crystal, space group, functional, average imaginary part of the interband relative permittivity (800–2500 nm)
Ti4Cu3Au, "P4mm, No. 99", DFT-r2SCAN, 24
ScNi6As4, "P-6m2, No. 187", DFT-r2SCAN, 37
Ru2VIn, "P4/mmm, No. 123", DFT-r2SCAN, 26
Mg2Pd9Sn, "I4mm, No. 107", DFT-r2SCAN, 51
CaHfNi2Al4, "Amm2, No. 38", DFT-r2SCAN, 32
Ca2NpIr3, R-3m, DFT-r2SCAN, 30
Ag9Zn2Al, "P4/mmm, No. 123", DFT-r2SCAN, 21
Ti4RhIr, "C2/m, No. 12", DFT-r2SCAN, 43